| Crystal | Space group | Case | Method | Remark | Isotropic component of the aluminum-27 hyperfine interaction [MHz] | ²⁷Al anisotropic hyperfine constant b (A∥ = a + 2b) [MHz] |
|---|---|---|---|---|---|---|
| α-Al2O3 | R-3c | Ga on Al's site next to a vacancy of O, charge -1, spin 1/2, about C1 symmetry, nucleus: Al with 5 O at 1.79 to 2.09 Å, 2.51 Å from the atom with the most spin | r²SCAN on HSE06 geometries | the isotropic part lacks core polarization | 284 | 15.1 |
| wurtzite aluminum nitride | P6₃mc, no. 186 | sodium incorporated on the aluminum sublattice (Na(Al)), charge -1, spin 1/2, about Cs symmetry, nucleus: Al with 4 N at 1.81 to 1.91 Å, 5.12 Å from the atom with the most spin, mean of 2 alike | DD-PBE0 on HSE06 geometries | the isotropic part lacks core polarization | -1.50 | 0.31 |